DFT results

## RhMo7 (#123)
MACE-MPA-0 (machine-learned potential) results
GH: 76.56 GPa
VRH Young's modulus: 209.7 GPa
elastic constant C11: 362.5 GPa
elastic constant C12: 220.5 GPa
elastic constant C13: 219.2 GPa
elastic constant C33: 359.6 GPa

## PdCo2FeN (#123), [110], [001] shear strain component = +1.12%
HSE06 results
remark: doubtful: the differences between the cells may be largely numerical noise or rounding; without LO-TO splitting
highest phonon wavenumber at q = 0 (without LO–TO splitting): 689 cm⁻¹

## Al2Hf4SiGe3 (#8)
SOGGA results
enthalpy of formation: -0.65 eV atom⁻¹

## MoW3Se4Te4 (#25)
rVV10 results
softest optical mode frequency at q = 0 (negative if unstable): 19.91 cm⁻¹

## Pb5SrSi2Cl4 (#12)
LDA results
remark: doubtful: it includes the strain energy of another functional's geometry
enthalpy of formation: -0.65 eV atom⁻¹

## ordered InAs0.8Sb0.2 (#44)
PBEsol+D3(BJ) results
remark: doubtful: it includes the strain energy of another functional's geometry
enthalpy of formation: -0.09 eV atom⁻¹

## Rb5CsOTe2 (#8)
r2SCAN+D3(BJ)-ATM results
enthalpy of formation: -1.23 eV atom⁻¹

## W3NbSi8 (#47)
PBEsol results
remark: without LO-TO splitting
highest phonon wavenumber at q = 0 (without LO–TO splitting): 438 cm⁻¹

## BeCaAsH (#156)
r2SCAN results
directional harmonic mean hole mass ⟨1/mh*⟩⁻¹: 0.536 m₀

## TeSe2 (#65)
HSE06+D3(BJ) results
average DOS within approximately ±0.2 eV of the Fermi level: 0.455 states/eV per atom
average electron speed at the Fermi level: 4.608 10⁵ m/s

## Al2CuNi (#156)
PBEsol results
enthalpy of formation: -0.10 eV atom⁻¹

## Al4In2Sb3As3 (#156)
r2SCAN+D3(BJ) results
enthalpy of formation: -0.28 eV atom⁻¹

## Ag2RuW (#40)
HSE06 results
remark: doubtful: it includes the strain energy of another functional's geometry
enthalpy of formation: 0.61 eV atom⁻¹

## LN-type zinc metatitanate, (0001) biaxial strain, ε = -3%
PBEsol results
average volume per atom: 9.9 Å³ per atom

## Ca2ZnO3 (Immm)
LDA results
enthalpy of formation: -2.64 eV atom⁻¹

## BiTi2Zr2Sb (#107)
PBEsol results
average DOS within approximately ±0.2 eV of the Fermi level: 0.651 states/eV per atom
GH: 41.92 GPa
VRH Young's modulus: 112.6 GPa
elastic constant C11: 157.2 GPa
elastic constant C12: 99.89 GPa
elastic constant C13: 93.98 GPa

## Zn2LaGe2 (#164)
PBEsol results
remark: without LO-TO splitting
highest phonon wavenumber at q = 0 (without LO–TO splitting): 207 cm⁻¹

## AlIn6N6Sb (#160)
rev-vdW-DF2 results
remark: doubtful: it includes the strain energy of another functional's geometry
enthalpy of formation: -0.12 eV atom⁻¹

## SnGe3Se3Te (Pm), -2.4% biaxial strain in the (001) plane
r2SCAN+rVV10 results
E_strain: 8.143 meV/atom
average in-plane stress (σxx + σyy)/2 (tensile > 0): -2.172 GPa

## CuSbS (Pnma)
HISS results
average volume per atom: 22.7 Å³ per atom

## SnGeSeTe (#160)
WC results
computed Eg (direct): 0.456 eV

## TiPt2S2Se4 (P3m1), -1.5% biaxial strain in the (0001) plane
LDA (VWN) results
average DOS within approximately ±0.2 eV of the Fermi level: 0.206 states/eV per atom

## BaLaNi2Ru2Ge4 (C222)
r2SCAN results
enthalpy of formation: -0.56 eV atom⁻¹

## K2NaI3 (#164)
HSE06 results
computed Eg (direct): 4.794 eV